{"formula": "TiN (titanium nitride)", "sg": "Fm-3m", "case": "under [110] uniaxial compressive stress", "xc": "r²SCAN", "remark": "past the first instability in r2SCAN", "stiffness of the softest long-wavelength acoustic wave (at 20% compressive strain) [GPa]": 31.8, "stiffness of the softest long-wavelength acoustic wave (at 22% compressive strain) [GPa]": -17.6}
{"formula": "Al3Sc (scandium trialuminide)", "sg": "Pm-3m", "case": "interstitial helium, lowest-energy site, He coordinated by 6 Al, relative to He gas", "xc": "r2SCAN+rVV10 on rescaled r2SCAN geometries", "remark": "not checked against measurements", "solution energy (without zero-point energy) [eV]": 3.02, "solution energy (with zero-point energy from r2SCAN) [eV]": 3.12}
{"formula": "anatase TiO2:Ca (1 Ca replacing Ti, 1 O vacancy, 12-formula-unit cell)", "case": "lowest-energy arrangement identified, unstressed, Cm, a ≤ b in the ideal anatase setting", "xc": "r2SCAN+rVV10", "remark": "not checked against measurements; includes local shifts around the defects", "mean polar displacement of Ti along a [Å]": 0.011, "mean polar displacement of Ti along b [Å]": 0.000, "mean polar displacement of Ti along c [Å]": 0.009, "ionic polarization from formal charges [μC/cm²]": 1.8}
{"formula": "dissociation of adsorbed CH3C(N)NC(CH2)O into adsorbed CH3C(N)NC(CH)O and H on Cu(111)", "xc": "RPBE//rev-vdW-DF2", "activation barrier from the adsorbed reactant [eV]": 1.37}
{"formula": "InGaZnO4 quenched into the amorphous state at 270 K ps⁻¹", "case": "O atom (neighbours Zn at 1.92 Å (which has 3 O), Zn at 1.93 Å (4 O), Zn at 1.94 Å (5 O), Zn at 2.19 Å (5 O); 3.39 Å from the defect) at an O vacancy (charge +1; the missing O was bonded to 1 In, 1 Ga and 2 Zn; nearest metals Ga at 1.6 Å, Zn at 2.1 Å, In at 2.3 Å, Zn at 2.7 Å and Ga at 3.4 Å)", "xc": "LAK on r2SCAN geometries", "remark": "not checked against measurements; a learned potential made the glass; the structure isn't a minimum in HSE06; this form is never the stable one in HSE06", "isotropic ¹⁷O hyperfine coupling [MHz]": -29.7, "principal ¹⁷O hyperfine value (smallest in size) [MHz]": -19.8, "principal ¹⁷O hyperfine value (middle in size) [MHz]": -20.0, "principal ¹⁷O hyperfine value (largest in size) [MHz]": -49.3}
{"formula": "rock-salt-structured MgO with Mg-site Be substitution (2 in 16 f.u.)", "case": "one quasi-random cell, (111) film at 0% biaxial strain, space group Cm, pseudocubic axes a ≤ b ≤ c", "xc": "PBEsol on r2SCAN+rVV10 geometries", "remark": "not checked against measurements", "mean Born effective charge of O along a [e]": -1.96, "mean Born effective charge of O along b [e]": -1.96, "mean Born effective charge of O along c [e]": -1.97}
{"formula": "gas-phase reaction MoO2Et2 → MoO2Et + Et", "xc": "PBE0-D3(BJ)", "bond dissociation enthalpy at 298 K [kJ/mol]": 253.8, "reaction entropy at 298 K and 1 bar [J/(mol K)]": 178}
{"formula": "amorphous Si3N4 with 4.3 NH2 and 4.3 NH per nm²", "case": "inhibitor layer of trichloro(propyl)silane (bound by Si(nPr)Cl3 + H* → SiC3H7Cl2* + HCl), 1.16 nm² cell", "xc": "r2SCAN+rVV10", "remark": "this method missed its lab check on layers' densities and losses; one patch of a glass that a learned potential made; sensitive to the site; the slab has a lower form", "reaction energy per added molecule (from 0 to 0.9 per nm²) [eV]": -0.54, "reaction energy per added molecule (from 0.9 to 1.7 per nm²) [eV]": -0.25, "reaction energy per added molecule (from 1.7 to 2.6 per nm²) [eV]": 0.09, "reaction energy per added molecule (from 2.6 to 3.4 per nm²) [eV]": 0.67}